Relaxed structures from a DFT study of these cases:
- C on O's site with added H near the interface of amorphous HfO2 on amorphous InGaZn4O7
- C on O's site near the interface of amorphous HfO2 on amorphous InGaZn4O7

They can include metastable forms and reference structures, such as a clean host or a free molecule. Learned potentials proposed many of the starting structures, and made any amorphous part.

A periodic cell (CGa11Hf40In11O156Zn44, charge +5, net moment 1 μB), relaxed in HSE06:
263
Lattice="11 0 0 0 11 0 0 0 26.5684" pbc="T T T"
O 4.333 8.549 0.16
O 10.916 7.115 0.581
In 1.583 2.468 0.818
O 2.83 6.44 0.781
O 9.704 9.51 0.873
O 6.74 8.893 0.953
Zn 0.201 10.756 1.013
Zn 7.393 7.06 1.113
O 6.259 5.489 1.324
Zn 5.917 1.743 1.4
O 1.18 4.397 1.377
Zn 2.845 8.37 1.478
O 5.168 10.927 1.534
In 7.943 10.463 1.555
O 1.83 9.935 1.716
O 10.969 1.525 1.949
Zn 4.551 6.009 1.955
Zn 3.355 0.045 2.198
Zn 10.238 8.062 2.162
O 7.851 1.351 2.315
O 2.669 1.886 2.514
O 5.505 3.175 2.603
O 8.995 3.966 2.613
Zn 1.829 5.597 2.634
Zn 5.519 9.117 2.569
Ga 9.393 2.202 2.722
Zn 7.036 4.279 2.674
O 8.613 7.116 2.769
O 4.248 7.707 2.913
O 3.524 5.254 3.543
O 7.103 9.847 3.587
Zn 1.05 1.609 3.66
In 3.874 3.111 3.795
O 0.426 6.258 3.817
In 9.306 5.507 3.969
O 10.389 9.022 3.992
O 4.114 10.537 4.023
Zn 8.272 8.482 4.24
Zn 5.928 0.187 4.443
O 10.117 1.671 4.434
O 7.333 4.89 4.593
Ga 3.777 6.906 4.634
O 2.311 8.254 4.749
Ga 0.509 7.823 4.843
O 5.238 2.035 5.044
O 2.044 2.997 5.026
Zn 10.28 10.758 4.967
O 1.404 0.173 5.212
Ga 2.865 9.962 5.157
Zn 6.579 3.362 5.434
Zn 1.254 4.835 5.408
O 10.3 4.673 5.712
O 5.246 7.393 5.662
O 8.526 7.275 5.754
O 2.723 5.938 6.043
Zn 6.702 6.142 6.012
Zn 9.749 2.795 6.05
Ga 1.689 1.679 6.323
O 8.923 10.356 6.266
O 6.106 10.861 6.463
O 0.36 7.506 6.642
O 7.914 2.392 6.709
Zn 4.977 1.46 6.849
O 5.436 4.508 6.773
Zn 5.458 8.974 6.762
O 3.47 9.461 6.896
Ga 7.751 0.54 7.027
O 0.232 2.222 7.224
In 9.794 6.132 7.216
Zn 2.26 7.593 7.154
Zn 8.544 8.703 7.194
O 3.095 1.234 7.45
Zn 3.795 5.177 7.503
O 7.767 5.589 7.774
C 0.501 10.299 8.146
O 6.782 8.54 8.199
In 6.707 3.903 8.353
Ga 3.206 10.604 8.4
O 1.48 9.622 8.535
O 5.464 2.209 8.554
O 10.396 10.346 8.64
Zn 0.682 3.32 8.727
O 10.557 4.878 8.733
O 3.312 6.884 8.692
O 9.319 7.656 8.734
O 7.874 0.373 8.874
O 2.518 4.137 8.88
Zn 3.601 2.565 9.21
In 7.19 6.754 9.443
O 4.544 10.006 9.521
Zn 9.1 1.625 9.569
Zn 4.378 8.061 9.803
O 5.795 5.136 9.922
In 6.927 9.81 9.945
O 2.638 0.687 10.017
O 10.903 1.843 10.091
O 7.906 3.108 10.071
In 10.416 8.649 10.158
Zn 6.346 1.945 10.319
Ga 10.256 5.64 10.324
In 2.43 5.862 10.301
O 0.585 6.911 10.617
Ga 1.019 0.554 10.841
O 6.095 8.033 10.81
O 4.425 2.462 11.002
O 8.56 6.118 10.953
O 6.43 0.332 11.293
O 8.701 9.15 11.26
O 0.731 9.799 11.309
In 4.271 0.241 11.355
Zn 4.878 4.359 11.41
Zn 8.313 4.234 11.594
O 3.525 7.528 11.556
O 10.561 4.418 11.69
O 2.794 4.63 11.902
Zn 10.531 2.546 12.003
Zn 1.931 8.447 12.226
Zn 2.793 2.633 12.374
Zn 8.248 7.526 12.446
O 1.127 1.449 12.505
O 9.034 1.515 12.616
Ga 5.075 8.018 12.627
Zn 8.957 10.562 12.577
O 4.842 9.841 12.816
Zn 0.175 5.546 13.156
Zn 6.35 0.149 13.292
O 3.927 1.181 13.269
O 4.991 4.234 13.377
O 6.584 7.148 13.369
O 8.167 4.168 13.489
O 1.311 7.071 13.524
Zn 3.188 5.032 13.831
O 9.497 6.658 13.797
Zn 0.899 10.878 13.795
Zn 6.513 5.204 13.876
O 2.274 9.487 13.96
O 7.573 9.877 13.953
O 10.227 9.934 13.983
O 6.564 1.904 14.119
Ga 8.346 2.406 14.169
O 2.618 3.138 14.341
Zn 10.665 8.083 14.36
O 4.494 7.869 14.542
Zn 3.834 10.547 14.498
O 10.806 4.232 14.616
Hf 4.733 2.462 14.733
Hf 2.503 7.762 15.188
Hf 0.913 2.648 15.252
Hf 9.159 5.265 15.341
O 9.671 1.748 15.39
O 1.302 0.674 15.522
O 2.79 5.797 15.545
Hf 8.807 10.235 15.544
O 7.159 5.874 15.62
Hf 6.39 7.774 15.559
O 4.642 0.77 15.935
O 8.074 3.693 16.11
O 0.638 7.972 16.058
O 8.38 8.356 16.051
O 4.817 3.883 16.161
O 7.542 0.539 16.438
O 2.947 9.02 16.783
O 1.651 3.348 16.887
O 5.806 9.219 16.872
O 10.302 9.967 16.864
O 5.312 6.689 16.997
O 9.703 6.032 17.062
Hf 1.331 10.322 17.116
Hf 8.675 2.105 17.316
Hf 3.183 4.795 17.293
Hf 6.47 4.749 17.399
Hf 5.756 0.16 17.568
Hf 10.265 7.918 17.61
O 10.11 3.547 18.089
Hf 4.367 8.04 18.128
O 1.832 0.827 18.213
O 7.145 2.987 18.313
O 10.092 1.056 18.383
O 2.906 6.494 18.384
O 4.771 4.463 18.561
Hf 0.738 2.4 18.671
O 7.563 5.877 18.712
O 0.728 9.094 18.688
O 7.4 0.411 18.893
O 8.821 8.643 18.925
O 4.574 10.014 18.851
O 5.035 1.593 19.179
O 2.196 3.981 19.197
Hf 9.421 5.145 19.229
O 0.061 6.613 19.166
Hf 9.155 10.633 19.622
O 5.482 7.547 19.794
Hf 4.107 3.352 20.117
Hf 7.062 2.055 20.302
Hf 1.622 5.707 20.254
Hf 7.551 7.718 20.26
O 8.52 3.654 20.405
Hf 4.29 0.082 20.519
O 0.459 2.105 20.608
Hf 1.095 8.971 20.624
O 2.333 10.501 20.664
O 10.779 4.72 20.821
O 8.8 1.148 20.868
O 2.534 7.543 20.901
O 8.817 6.418 20.959
O 10.688 10.376 21.024
O 3.263 1.803 21.121
O 5.806 3.48 21.125
O 8.145 9.554 21.209
O 3.392 4.943 21.299
O 6.057 0.582 21.419
Hf 9.79 2.756 21.667
Hf 4.606 7.391 21.706
O 4.642 9.476 21.803
Hf 1.53 0.936 21.921
O 10.878 7.9 22.052
O 6.617 7.978 22.157
O 1.273 5.802 22.426
Hf 10.037 5.924 22.537
O 7.767 2.561 22.702
O 5.651 5.895 22.662
Hf 6.488 10.04 22.674
O 1.56 3.012 22.925
O 1.428 9.643 22.921
Hf 9.837 9.855 22.895
O 10.755 1.095 23.035
Hf 6.421 4.083 23.013
Hf 2.759 4.477 23.212
O 10.164 3.937 23.269
O 3.549 7.359 23.434
Hf 1.501 7.623 23.438
O 8.149 5.474 23.472
O 8.199 10.857 23.536
O 4.509 3.444 23.641
O 2.551 0.813 23.687
O 8.808 8.22 23.753
Hf 7.014 7.097 24.113
O 5.651 0.592 24.242
O 10.904 6.705 24.52
O 6.014 8.911 24.493
Hf 0.313 2.452 24.58
Hf 7.647 1.459 24.654
O 10.702 9.691 24.76
Hf 4.032 1.811 24.869
Zn 8.962 4.144 24.949
O 2.387 5.65 24.868
Hf 1.803 10.393 24.908
O 7.055 3.527 24.989
O 9.407 2.052 25.206
O 5.523 6.106 25.291
O 2.066 8.396 25.266
O 2.272 2.912 25.463
Hf 3.815 7.108 25.502
Hf 9.807 8.095 25.649
O 10.797 4.123 25.737
O 3.588 10.98 25.828
O 8.153 7.001 25.891
O 0.83 0.844 25.998
Hf 5.486 10.127 26.098
O 7.188 0.355 26.325
Zn 5.828 4.362 26.296
Hf 0.942 5.61 26.328
O 4.971 2.59 26.436

A periodic cell (CGa11Hf40In11O156Zn44, charge +4), relaxed in HSE06:
263
Lattice="11 0 0 0 11 0 0 0 26.5684" pbc="T T T"
O 4.354 8.565 0.121
O 10.959 7.064 0.53
O 2.943 6.415 0.623
In 1.567 2.414 0.87
O 6.751 8.889 0.918
O 9.731 9.427 0.907
Zn 7.344 7.039 1.075
Zn 0.199 10.709 1.062
O 6.193 5.481 1.314
Zn 5.931 1.718 1.423
O 1.333 4.38 1.45
Zn 2.841 8.287 1.434
In 7.978 10.424 1.537
O 5.172 10.906 1.532
O 1.832 9.853 1.665
Zn 4.433 5.967 1.916
O 10.959 1.484 2.023
Zn 10.27 7.878 2.184
Zn 3.343 10.954 2.186
O 7.857 1.319 2.278
O 2.688 1.76 2.49
Zn 5.523 9.091 2.52
O 5.519 3.127 2.65
O 8.959 3.958 2.644
Ga 9.37 2.194 2.732
Zn 6.993 4.306 2.666
O 8.517 7.097 2.738
O 4.231 7.724 2.871
Zn 1.549 5.048 3.207
O 3.53 5.297 3.554
O 0.197 6.415 3.629
O 7.063 9.857 3.583
In 3.8 3.11 3.714
Zn 1.038 1.662 3.778
In 9.217 5.526 3.995
O 10.305 9.027 4.007
O 4.048 10.487 4.053
Zn 8.216 8.457 4.188
Zn 5.838 0.161 4.443
O 1.78 3.377 4.41
O 10.005 1.661 4.477
O 7.247 4.892 4.604
Ga 3.73 6.902 4.565
Ga 0.438 7.804 4.839
O 2.264 8.191 4.779
Zn 10.095 10.746 4.857
O 5.088 2.047 5.064
O 1.335 0.151 5.243
Ga 2.798 9.921 5.185
Zn 6.421 3.383 5.407
O 10.191 4.726 5.74
O 5.129 7.359 5.691
O 8.427 7.301 5.753
Zn 1.181 4.416 5.921
Zn 9.642 2.854 6.004
Zn 6.643 6.158 6.029
O 2.553 5.797 6.148
O 8.861 10.428 6.304
O 6.007 10.863 6.462
O 0.299 7.555 6.647
O 7.836 2.421 6.713
Zn 4.797 1.424 6.838
O 5.436 4.547 6.847
Zn 5.376 8.953 6.773
Ga 1.232 1.012 6.892
O 3.38 9.401 6.942
Ga 7.635 0.568 7.035
O 0.436 2.637 7.01
In 9.761 6.188 7.234
Zn 2.209 7.516 7.151
Zn 8.479 8.749 7.158
Zn 3.762 5.16 7.518
O 2.988 1.124 7.561
O 7.758 5.598 7.796
O 6.722 8.538 8.189
C 0.518 10.59 8.19
In 6.78 3.843 8.313
O 5.402 2.221 8.503
Ga 3.159 10.499 8.504
O 1.361 9.711 8.623
O 3.326 6.848 8.728
O 9.266 7.736 8.711
O 10.37 10.529 8.672
Zn 0.673 3.394 8.818
O 10.576 4.97 8.762
O 7.776 0.383 8.881
O 2.53 4.13 8.967
Zn 3.562 2.509 9.247
In 7.291 6.789 9.446
Zn 9.14 1.504 9.592
O 4.531 9.966 9.586
Zn 4.399 8.022 9.819
O 7.958 3.003 9.962
In 10.488 8.76 10.035
In 6.933 9.774 9.963
O 2.642 0.671 10.132
O 10.942 1.893 10.057
Zn 6.363 1.841 10.184
O 6.176 4.994 10.219
Ga 10.328 5.678 10.401
In 2.403 5.864 10.353
O 0.624 7.029 10.587
O 6.122 7.986 10.811
Ga 1.012 0.624 10.929
O 4.449 2.432 11.011
O 8.648 6.145 10.983
O 8.746 9.166 11.211
O 6.436 0.312 11.29
In 4.289 0.238 11.413
Zn 7.841 4.347 11.371
O 0.682 9.879 11.401
Zn 4.891 4.295 11.459
O 10.989 4.481 11.628
O 3.537 7.564 11.583
O 2.941 4.67 11.931
Zn 10.466 2.703 11.966
Zn 1.91 8.475 12.207
Zn 2.795 2.658 12.382
Zn 8.304 7.566 12.443
O 9.081 1.516 12.528
Zn 9.057 10.557 12.541
O 1.087 1.554 12.569
Ga 5.09 8.019 12.649
O 4.901 9.845 12.872
Zn 0.241 5.556 13.197
Zn 6.421 0.134 13.279
O 3.911 1.189 13.299
O 8.184 4.162 13.295
O 5.065 4.218 13.439
O 6.633 7.177 13.37
O 1.334 7.106 13.533
Zn 6.592 5.226 13.838
O 9.537 6.663 13.799
Zn 0.938 10.887 13.784
Zn 3.285 5.048 13.868
O 7.656 9.874 13.918
O 2.319 9.502 13.961
O 10.273 9.944 13.993
O 6.6 1.884 14.098
Ga 8.372 2.43 14.065
O 2.662 3.167 14.347
Zn 10.689 8.097 14.369
O 4.519 7.826 14.544
Zn 3.866 10.56 14.531
O 10.799 4.205 14.592
Hf 4.775 2.461 14.727
Hf 0.947 2.633 15.198
Hf 2.527 7.774 15.181
O 9.66 1.714 15.323
Hf 9.187 5.276 15.326
O 1.327 0.673 15.524
Hf 8.84 10.262 15.53
O 2.794 5.805 15.552
O 7.19 5.873 15.605
Hf 6.423 7.775 15.56
O 4.675 0.777 15.946
O 8.092 3.682 16.017
O 8.403 8.374 16.047
O 0.668 7.997 16.066
O 4.818 3.872 16.172
O 7.56 0.53 16.451
O 2.975 9.03 16.779
O 1.647 3.333 16.858
O 5.817 9.218 16.865
O 10.322 9.979 16.864
O 9.735 6.046 17.023
O 5.35 6.691 16.993
Hf 1.349 10.32 17.115
Hf 8.697 2.123 17.253
Hf 3.187 4.774 17.281
Hf 6.477 4.752 17.381
Hf 5.778 0.158 17.578
Hf 10.277 7.93 17.602
O 10.116 3.563 18.049
Hf 4.387 8.04 18.121
O 1.833 0.83 18.215
O 7.168 2.98 18.266
O 10.087 1.077 18.36
O 2.925 6.486 18.359
O 4.79 4.476 18.554
Hf 0.74 2.408 18.653
O 7.588 5.863 18.678
O 0.74 9.104 18.693
O 7.394 0.386 18.917
O 8.84 8.655 18.917
O 4.581 10.016 18.851
O 0.071 6.608 19.136
O 5.051 1.602 19.169
O 2.21 3.981 19.171
Hf 9.434 5.142 19.221
Hf 9.174 10.646 19.617
O 5.52 7.557 19.77
Hf 4.132 3.363 20.11
Hf 1.644 5.729 20.216
Hf 7.085 2.059 20.286
Hf 7.577 7.743 20.263
O 8.538 3.654 20.386
Hf 4.309 0.096 20.519
O 0.476 2.123 20.599
Hf 1.121 8.998 20.63
O 2.352 10.533 20.676
O 10.793 4.722 20.805
O 2.57 7.569 20.826
O 8.82 1.162 20.858
O 8.834 6.427 20.94
O 10.701 10.397 21.02
O 3.29 1.824 21.129
O 5.829 3.482 21.117
O 8.167 9.566 21.202
O 3.422 4.972 21.256
O 6.074 0.601 21.42
Hf 9.806 2.766 21.676
Hf 4.628 7.399 21.675
O 4.664 9.489 21.789
Hf 1.548 0.968 21.929
O 10.896 7.918 22.028
O 6.634 7.996 22.144
O 1.3 5.828 22.369
Hf 10.065 5.933 22.525
O 5.677 5.898 22.61
O 7.795 2.578 22.694
Hf 6.505 10.059 22.677
O 1.603 3.043 22.945
O 1.422 9.661 22.922
Hf 9.865 9.862 22.902
O 10.773 1.131 23.031
Hf 6.449 4.096 23.012
Hf 2.796 4.523 23.175
O 10.2 3.956 23.275
O 8.171 5.482 23.446
O 3.548 7.345 23.373
Hf 1.501 7.624 23.441
O 8.223 10.878 23.524
O 4.53 3.468 23.648
O 2.538 0.836 23.708
O 8.818 8.24 23.745
Hf 7.046 7.105 24.089
O 5.669 0.601 24.237
O 10.904 6.711 24.46
O 6.011 8.908 24.474
Hf 0.358 2.473 24.602
Hf 7.673 1.469 24.663
O 2.388 5.671 24.81
O 10.713 9.685 24.773
Hf 4.039 1.835 24.884
Hf 1.808 10.401 24.927
O 7.099 3.544 24.983
Zn 9.017 4.162 24.962
O 9.435 2.075 25.201
O 5.567 6.096 25.237
O 2.102 8.409 25.24
Hf 3.869 7.129 25.447
O 2.3 2.9 25.526
Hf 9.837 8.063 25.649
O 10.863 4.124 25.775
O 3.601 10.999 25.823
O 8.171 6.983 25.875
O 0.819 0.835 26.029
Hf 5.499 10.139 26.086
O 7.23 0.331 26.305
Zn 5.851 4.363 26.279
O 5.035 2.573 26.431
Hf 1.076 5.571 26.421

A periodic cell (CGa11HHf40In11O156Zn44, charge +1), relaxed in r2SCAN:
264
Lattice="11 0 0 0 11 0 0 0 26.5684" pbc="T T T"
O 4.369 8.604 0.13
O 2.933 6.463 0.649
O 10.945 7.12 0.574
In 1.517 2.489 0.835
O 6.75 8.95 0.917
O 9.707 9.505 0.878
Zn 0.164 10.78 1.034
Zn 7.33 7.097 1.107
O 6.176 5.534 1.325
Zn 5.875 1.804 1.433
O 1.281 4.452 1.443
Zn 2.837 8.357 1.427
O 5.167 10.979 1.518
O 1.843 9.952 1.558
In 7.961 10.508 1.558
Zn 4.417 6.004 1.943
O 10.888 1.575 1.987
Zn 3.326 0.056 2.151
Zn 10.153 7.961 2.165
O 7.787 1.446 2.263
O 2.623 1.86 2.509
Zn 5.509 9.14 2.501
O 5.404 3.234 2.623
Ga 9.31 2.343 2.678
O 8.912 4.112 2.659
Zn 6.935 4.352 2.693
O 8.442 7.228 2.78
O 4.223 7.778 2.869
Zn 1.501 5.142 3.162
O 3.456 5.387 3.594
O 7.052 9.937 3.566
Zn 0.971 1.839 3.748
In 3.723 3.199 3.769
O 0.153 6.415 3.763
O 10.26 9.114 3.924
O 4.043 10.529 3.987
In 9.082 5.676 4.108
Zn 5.821 0.225 4.385
O 9.929 1.818 4.42
Zn 8.18 8.624 4.399
O 1.686 3.524 4.517
O 7.142 4.855 4.635
Ga 3.638 7.018 4.585
O 2.194 8.321 4.608
Zn 10.098 10.896 4.671
Ga 0.403 7.931 4.802
O 1.296 0.248 5.016
O 5.031 2.034 5.026
Ga 2.768 10.003 5.118
Zn 6.341 3.359 5.446
O 8.335 7.16 5.657
O 5.075 7.364 5.695
Zn 1.025 4.886 5.768
Zn 9.453 2.996 5.924
O 10.089 4.84 5.89
Zn 6.558 6.132 6.081
O 8.822 10.414 6.056
O 2.44 6.117 6.22
O 5.991 10.83 6.402
O 0.111 7.83 6.62
O 7.723 2.407 6.716
Zn 5.382 8.967 6.723
Ga 1.146 0.852 6.774
Zn 4.708 1.326 6.771
O 5.359 4.514 6.866
O 3.308 9.5 6.888
Ga 7.647 0.501 6.978
O 0.092 2.42 7.038
In 9.489 6.5 7.33
O 2.895 1.199 7.409
Zn 3.739 5.347 7.449
Zn 2.025 7.774 7.443
Zn 9.944 9.501 7.367
H 10.658 2.308 7.911
O 7.652 5.519 7.95
C 0.428 10.566 8.053
O 6.332 8.327 8.335
In 6.618 3.666 8.395
O 5.291 2.023 8.497
Ga 2.898 10.591 8.482
O 10.679 5.49 8.742
O 1.359 9.476 8.704
O 7.861 0.262 8.774
O 3.379 7.005 8.824
O 9.294 8.274 8.816
Zn 0.786 3.964 8.933
O 2.677 4.188 8.861
Zn 3.406 2.422 9.239
Zn 4.651 8.339 9.462
Ga 0.387 0.81 9.569
In 6.82 6.498 9.592
O 10.783 2.535 9.737
O 4.295 10.251 9.65
In 7.595 9.393 9.835
Zn 5.667 0.78 9.91
O 2.224 0.871 9.952
O 5.381 4.964 9.993
In 10.785 9.007 10.342
Zn 8.341 1.36 10.428
O 7.424 3.147 10.374
In 3.347 5.579 10.441
Ga 10.284 5.959 10.458
O 10.18 10.989 10.662
O 8.456 6.121 10.903
O 0.558 7.193 10.927
O 6.064 8.01 10.861
O 4.279 2.117 11.03
O 6.932 0.049 11.148
Zn 5.663 3.475 11.382
O 8.875 8.921 11.519
Zn 8.47 4.257 11.646
In 3.329 10.951 11.592
O 10.488 4.544 11.659
Zn 10.767 2.592 11.765
O 1.567 9.788 11.883
O 2.351 4.577 12.017
O 3.713 6.962 12.043
Zn 2.026 7.955 12.135
O 9.059 1.684 12.339
Zn 2.82 2.648 12.37
Zn 9.316 10.67 12.378
Zn 8.301 7.407 12.556
Ga 5.171 7.974 12.61
O 4.762 9.775 12.609
O 1.06 1.818 12.93
Zn 6.4 10.833 13.014
Zn 0.576 5.402 13.074
O 5.151 4.057 13.17
O 3.729 0.969 13.443
O 6.566 7.05 13.419
O 8.181 4.143 13.553
Zn 3.466 5.101 13.624
O 1.389 7.079 13.726
Zn 1.028 10.859 13.67
O 6.551 1.659 13.839
O 9.566 6.652 13.844
Ga 8.279 2.322 13.94
O 10.211 9.957 13.921
Zn 6.483 5.122 13.982
Zn 10.749 8.098 14.341
O 7.204 9.612 14.307
O 2.946 3.217 14.369
O 10.922 4.238 14.597
Zn 4.086 10.275 14.623
Hf 4.804 2.264 14.701
O 4.544 8.203 14.686
O 2.194 9.708 14.816
Hf 1.137 2.67 14.969
O 9.353 1.532 15.212
Hf 9.273 5.251 15.311
O 3.099 5.754 15.434
Hf 2.595 7.713 15.376
Hf 8.779 10.308 15.444
Hf 6.538 7.861 15.543
O 1.007 0.829 15.573
O 7.268 5.905 15.612
O 4.752 0.69 16.011
O 5.08 3.781 16.048
O 0.666 7.915 16.126
O 8.496 8.334 16.133
O 8.173 3.741 16.187
O 7.545 0.469 16.564
O 10.288 9.973 16.698
O 1.826 3.302 16.788
Hf 1.345 10.254 16.859
O 5.382 6.588 17.005
O 5.888 9.118 17.017
Hf 3.36 4.651 17.14
O 9.801 5.996 17.078
O 2.947 8.781 17.116
Hf 8.734 2.086 17.237
Hf 6.597 4.731 17.371
Hf 10.173 7.971 17.512
Hf 5.836 0.084 17.67
O 1.935 0.689 18.077
O 10.237 3.505 18.053
Hf 4.473 7.934 18.181
O 10.144 1.021 18.313
O 7.242 2.888 18.332
O 2.959 6.259 18.329
Hf 0.896 2.297 18.506
O 4.88 4.303 18.497
O 0.503 9.262 18.636
O 7.685 5.837 18.723
O 8.806 8.658 18.935
O 7.461 0.294 19.028
O 4.702 9.9 18.966
O 5.087 1.513 19.203
O 2.298 3.824 19.188
Hf 9.567 5.114 19.169
O 0.176 6.696 19.208
Hf 9.309 10.619 19.584
O 5.613 7.422 19.832
Hf 4.177 3.26 20.082
Hf 1.792 5.675 20.082
Hf 7.189 2.013 20.327
Hf 7.651 7.683 20.281
O 8.632 3.641 20.389
Hf 1.112 8.863 20.449
O 0.609 2.019 20.508
Hf 4.362 0.004 20.563
O 2.398 10.381 20.607
O 2.702 7.561 20.658
O 10.918 4.665 20.76
O 8.954 1.134 20.863
O 8.943 6.389 20.945
O 10.843 10.374 21.04
O 5.88 3.441 21.11
O 3.335 1.714 21.173
O 3.521 4.974 21.209
O 8.317 9.522 21.286
O 6.151 0.538 21.449
Hf 9.99 2.755 21.573
Hf 4.676 7.373 21.679
Hf 1.579 0.802 21.861
O 4.71 9.443 21.871
O 10.934 7.961 22.048
O 6.701 7.968 22.156
O 1.371 5.905 22.33
Hf 10.176 5.894 22.475
O 7.823 2.54 22.679
O 5.713 5.884 22.659
Hf 6.595 10.02 22.696
O 1.665 3.157 22.909
Hf 9.891 9.871 22.855
O 10.822 1.139 22.974
Hf 6.503 4.068 22.986
O 1.555 9.701 22.978
Hf 2.876 4.604 23.137
O 10.263 3.937 23.222
O 3.557 7.327 23.371
O 8.245 5.481 23.455
Hf 1.521 7.682 23.456
O 4.581 3.47 23.627
O 8.271 10.883 23.553
O 2.435 0.94 23.757
O 8.829 8.261 23.783
Hf 7.091 7.079 24.102
O 5.694 0.606 24.247
Hf 0.464 2.475 24.515
O 10.943 6.719 24.495
O 6.045 8.896 24.496
Hf 7.729 1.497 24.642
O 2.431 5.675 24.833
O 10.751 9.692 24.758
Hf 4.056 1.864 24.856
Zn 9.084 4.155 24.912
O 7.137 3.563 24.984
Hf 1.825 10.422 24.97
O 9.504 2.095 25.146
O 5.585 6.116 25.27
O 2.116 8.411 25.281
O 2.349 2.925 25.535
Hf 3.89 7.152 25.461
Hf 9.838 8.1 25.644
O 10.931 4.128 25.738
O 3.63 0.022 25.802
O 8.178 7.001 25.916
O 0.817 0.874 26.033
Hf 5.532 10.175 26.058
O 7.263 0.364 26.296
Zn 5.877 4.396 26.274
O 5.044 2.619 26.413
Hf 1.064 5.644 26.386
